First-principles data

The recoil ejection of Br from the surface of (2×1)-reconstructed Si(100) surface with one H per dimer atom, of which 5.1 per nm² are then replaced with Br (4.909 eV Br recoil perpendicular to and away from the surface, outermost site, 1 Br–Si surface bond, cell area 1.18 nm², 0 K, one run) was studied in r2SCAN molecular dynamics, where its magnetic moment from the spin density inside the Br's atomic spheres at a simulation time of 16.19 fs equals 0.00 Bohr magnetons, its magnetic moment from the spin density inside the Br's atomic spheres at a simulation time of 33.79 fs equals 0.00 Bohr magnetons, its magnetic moment from the spin density inside the Br's atomic spheres at a simulation time of 53.59 fs equals 0.00 Bohr magnetons, its magnetic moment from the spin density inside the Br's atomic spheres at a simulation time of 79.99 fs equals 0.00 Bohr magnetons and its magnetic moment from the spin density inside the Br's atomic spheres at a simulation time of 117.39 fs equals 0.46 Bohr magnetons.
The recoil ejection of Br from the surface of initially clean Cu(111) with 6.1 Br atoms added per nm² (outermost surface Br, 3-fold coordinated to Cu, one run after a 3.639 eV kick straight out along the normal, lateral cell area 0.66 nm², 0 K) was studied in r2SCAN molecular dynamics, where its magnetic moment from the spin density inside the Br's atomic spheres at a simulation time of 17.52 fs equals 0.00 Bohr magnetons, its magnetic moment from the spin density inside the Br's atomic spheres at a simulation time of 38.69 fs equals 0.00 Bohr magnetons, its magnetic moment from the spin density inside the Br's atomic spheres at a simulation time of 64.34 fs equals 0.00 Bohr magnetons, its magnetic moment from the spin density inside the Br's atomic spheres at a simulation time of 90.43 fs equals 0.00 Bohr magnetons and its magnetic moment from the spin density inside the Br's atomic spheres at a simulation time of 126.15 fs equals 0.31 Bohr magnetons.
The recoil ejection of Br from the surface of initially bare monoclinic HfO2(-111), then modified (O replaced by 2 Br: 3.1 per nm²) (4.961 eV Br recoil perpendicular to and away from the surface, outermost site, 1 Br–Hf surface bond, cell area 1.31 nm², 0 K, one run) was studied in r2SCAN molecular dynamics (remark: the fragment may still share charge with the slab where its flight was stopped), where its magnetic moment from the spin density inside the Br's atomic spheres at a simulation time of 15.94 fs equals 0.00 Bohr magnetons, its magnetic moment from the spin density inside the Br's atomic spheres at a simulation time of 33.5 fs equals 0.00 Bohr magnetons, its magnetic moment from the spin density inside the Br's atomic spheres at a simulation time of 51.5 fs equals 0.00 Bohr magnetons, its magnetic moment from the spin density inside the Br's atomic spheres at a simulation time of 72.5 fs equals 0.00 Bohr magnetons and its magnetic moment from the spin density inside the Br's atomic spheres at a simulation time of 93.49 fs equals 0.00 Bohr magnetons.